Calculated properties

Within GGA-PBEsol, MgCdSn₂Se₄ (magnesium cadmium tin selenide) [Cmmm] is found to have a computed energy band gap of 0.00 eV.

ordered VSi₁.₅Ge₀.₅ [Amm2] was studied in AM05, where its computed energy band gap equals 0.00 eV.